| Crystal | Symmetry | System | Method | Result |
|---|---|---|---|---|
| Ti3IrN | Pm-3m | - | PBEsol+DMFT | largest lasting moment of a d shell in the paramagnet 0.118 μB; largest instantaneous moment of a d shell 1.541 μB; mass enhancement of the quasiparticles 1.140 |
| O4 Pd1 Pt1 Rb2 | C2, monoclinic | ordered variant in Amm2 | PBEsol+DMFT | largest lasting moment of a d shell in the paramagnet 0.068 μB; largest instantaneous moment of a d shell 0.907 μB; mass enhancement of the quasiparticles 1.008 |
| Sc2NbB6 | P6/mmm | - | PBEsol+DMFT | largest lasting moment of a d shell in the paramagnet 0.000 μB; largest instantaneous moment of a d shell 1.673 μB; mass enhancement of the quasiparticles 1.021 |
| C4 Cr3 Nb1 | Pm-3m, cubic | biaxially strained by -3% in the (001) plane | PBEsol+DMFT | largest lasting moment of a d shell in the paramagnet 0.683 μB; largest instantaneous moment of a d shell 2.000 μB; mass enhancement of the quasiparticles 1.654 |
| Co7 Pt1 | Fm-3m, cubic | biaxially strained by +2% in the (001) plane | PBEsol+DMFT | largest lasting moment of a d shell in the paramagnet 1.068 μB; largest instantaneous moment of a d shell 1.720 μB; mass enhancement of the quasiparticles 2.527 |
| Fe1 S4 W3 | P-1, triclinic | - | PBEsol+DMFT | largest lasting moment of a d shell in the paramagnet 2.951 μB; largest instantaneous moment of a d shell 3.050 μB |
| Cu3Au-type PtNi3 | - | +2% biaxial strain in (111), no Poisson relaxation | PBEsol+DMFT | largest lasting moment of a d shell in the paramagnet 0.351 μB; largest instantaneous moment of a d shell 1.059 μB; mass enhancement of the quasiparticles 2.087 |
| Ti3Ag3Pt2 | R-3m | - | PBEsol+DMFT | largest lasting moment of a d shell in the paramagnet 0.388 μB; largest instantaneous moment of a d shell 1.674 μB; mass enhancement of the quasiparticles 1.296 |
| YCoF6 | R-3 | - | PBEsol+DMFT | largest lasting moment of a d shell in the paramagnet 3.816 μB; largest instantaneous moment of a d shell 3.837 μB |
| Pb2CuO2ClBr | I4mm | - | PBEsol+DMFT | largest lasting moment of a d shell in the paramagnet 0.827 μB; largest instantaneous moment of a d shell 0.930 μB |
| Co2 Ir3 | Cmmm, orthorhombic | - | PBEsol+DMFT | largest lasting moment of a d shell in the paramagnet 0.550 μB; largest instantaneous moment of a d shell 1.583 μB; mass enhancement of the quasiparticles 1.509 |
| CuMnO2 | P-1 | - | PBEsol+DMFT | largest lasting moment of a d shell in the paramagnet 3.912 μB; largest instantaneous moment of a d shell 3.987 μB |